Computed values

r2SCAN+rVV10 gives a lone Mn ad-atom directly on GaN(10-10), with no layer in between (remark: this method missed its lab check on barriers) a hopping diffusion barrier along the second easiest direction of 1.482 eV.
HSE06 on r2SCAN geometries gives a Zn atom (bonded to 4 O; 3.52 Å from the defect) at an O vacancy holding one H (charge +1; as H on metal; the missing O was bonded to 4 Zn; nearest metals Zn at 1.8 Å, Zn at 1.8 Å, Zn at 2.4 Å, Zn at 2.9 Å and Zn at 3.1 Å) in amorphous In-Zn-O with In:Zn = 1:5 (remark: such values missed their lab check; a learned potential made the glass) a ⁶⁷Zn quadrupole coupling constant (C_Q) of -14.6 MHz.
optB88-vdW//r2SCAN+rVV10 gives tetrakis(dimethylamido)hafnium adsorbed on a full inhibitor layer of trichloro(propyl)silane (bound by Si(nPr)Cl3 + H* → SiC3H7Cl2* + HCl; 2.6 per nm²) on a-Si3N4 with 4.3 NH2/nm² and 4.3 NH/nm² (1.16 nm² of surface per supercell) (remark: not checked against measurements; one patch of a glass that a learned potential made; the slab has a lower form) a molecular ΔE_ads (negative for binding) of -1.09 eV.
r2SCAN ΔSCF on r2SCAN+rVV10 geometries gives an F atom (bonded to Si of the surface; one of 2 alike) of reacted F2 (split into 2 × F (on Si)) on Si(111) slab with every first-layer Si singly terminated by H (surface coverage 0.87 nm⁻²) (remark: not checked against measurements; other products may be lower) a F 1s binding energy shift relative to F bonded to F in gas-phase F2 of -6.51 eV, an initial-state term of ΔEB(F 1s) relative to F bonded to F in gaseous F2 of -3.40 eV and a core-hole screening component of the F 1s XPS shift relative to F-bonded F in gaseous F2 of -3.11 eV.
scalar-relativistic MP2 gives an isolated Br⁰–Lu⁰ atom pair (lowest-energy state found, zero impact parameter, as a function of c.m. collision energy) (remark: not checked against measurements; less sure, as one determinant describes the pair poorly) a turning-point distance for a collision energy of 100 eV of 1.158 Å.
transition-state theory on r2SCAN+rVV10 predicts that H2 adsorbed on a full inhibitor layer of (diethylamino)trimethylsilane (bound by SiMe3(NEt2) + H* → SiC3H9* + C4H11N; 2.7 per nm²) on amorphous Al2O3 with 7.2 OH per nm² (1.11 nm² cell) (remark: this method missed its lab check on layers' densities and losses; one patch of a glass that a learned potential made; the slab has a lower form) has a log10 of the rate coefficient for molecular desorption in s⁻¹ at 350 °C of 13.1 and a log10 of the rate coefficient for molecular desorption in s⁻¹ at 450 °C of 13.0.
r²SCAN gives an O atom (bonded to 2 In, 1 Ga and 1 Zn; 3.38 Å from the defect) at an O vacancy (charge 0; the missing O was bonded to 2 In and 1 Zn; nearest metals Zn at 1.7 Å, In at 1.9 Å, In at 2.1 Å, In at 3.3 Å and Zn at 3.5 Å) in amorphous In-Ga-Zn oxide (In:Ga:Zn = 2:1:3) (remark: not checked against measurements; a learned potential made the glass; it may ionize in a larger cell; with the core hole its sign may differ) an initial-state contribution to the O 1s binding energy shift from the average over O atoms in the defect-free film of 0.32 eV and an O 1s binding energy shift without final-state effects, relative to the same atom in the absence of the defect of 0.01 eV.
HSE06 (relaxed in HSE06) predicts that a molecule of O2 occupying an interstice of the amorphous Ga2O3 network (site: beside a void, form at q = 0: triplet O2, metal bonds: none on either O) (remark: a learned potential made the glass; not checked against measurements, and a related check on crystals missed; one site in one model) has a transition level ε(0/2-) measured down from the CBM of 1.33 eV, a transition level ε(0/-) measured down from the CBM of 1.05 eV and a transition level ε(-/2-) measured down from the CBM of 1.61 eV.